Task: estimate the DFT-PBEsol result for Nb2CSn MAX phase.
Answer: basal-plane ρe-ph at room temperature 12.18 μΩ·cm, 300 K lattice-scattering resistivity along c 25.60 μΩ·cm, λ 0.404 and electronic MFP λe (T = 300 K) 7.807 nm
Experimentally, it has a resistivity of 57.7 μΩ cm (211 MAX phase, 300 K) and a resistivity of 58 μΩ cm (300 K).

Task: estimate the DFT-PBEsol result for Zr2Ni (I4/mcm) (at 1.5 GPa).
Answer: basal-plane ρe-ph at room temperature 60.75 μΩ·cm, 300 K lattice-scattering resistivity along c 68.94 μΩ·cm, λ 0.729 and electronic MFP λe (T = 300 K) 2.376 nm

Q: What does DFT-PBEsol give for HfZr2C3 (#139)?
A: The basal-plane ρe-ph at room temperature is 17.30 μΩ·cm, the 300 K lattice-scattering resistivity along c is 16.72 μΩ·cm, the λ is 0.163 and the electronic MFP λe (T = 300 K) is 22.44 nm.

Q: What does DFT-PBEsol give for WTiC (#119)?
A: The basal-plane ρe-ph at room temperature is 43.54 μΩ·cm, the 300 K lattice-scattering resistivity along c is 48.63 μΩ·cm, the λ is 0.391 and the electronic MFP λe (T = 300 K) is 3.654 nm.